formula & symmetry & case & observed & method & remark & result \\
\hline
Ba2SnPbRh2Ge4 & Amm2 & - & - & LDA (VWN) & doubtful: it includes the strain energy of another functional's geometry & energy of mixing from BaSnRhGe2 and BaPbRhGe2 in the I4mm structure -0.471 meV/atom \\
As2S5 & C2/c & - & As2S5 (amorphous): optical gap = 2.2 eV (optical absorption edge) & GW (G₀W₀@r2SCAN) & - & calculated widest gap near the Fermi level 2.425 eV; calculated gap between filled and empty levels 2.425 eV \\
TiMoS4 & Cm & - & - & rev-vdW-DF2 & - & density of states within about 0.4 eV of the Fermi level 0.389 states/eV per atom \\
(10-10) hexagonal YZn2Ga surface & P6_3/mmc & 3.7 Å film & - & PET-OMat-S (machine-learned potential) & - & surface energy 1.21 J/m2 \\
triclinic Rb4Cd4O2Se3S & P1 & - & - & HSE06 & - & volume 27.3 Å³/atom \\
MgRuAs & P4/nmm & neutral Ru vacancy, 24-atom cell & - & SG4 & - & density of states within about 0.4 eV of the Fermi level 0.498 states/eV per atom \\
monoclinic MgV2O2F8 & C2/m & nanosheet, 3 layers & - & rVV10 & - & calculated band gap 3.22 eV \\
(100) orthorhombic Ga3NPAs surface & Imm2 & 5.5 Å film & - & PBEsol & - & surface energy 0.85 J/m2 \\